Computed values

At the r2SCAN+rVV10 level, a neutral Se atom on Ge's site in H-terminated Ge(110) (1.36 nm² cell) (remark: the dopant has lost some of that site's bonds) shows a mean bond distance from Se in the top atomic layer to neighbouring host atoms of 2.52 Å and a mean host–Se bond length for substitutional Se in the top atomic layer, minus that site's H of 2.43 Å.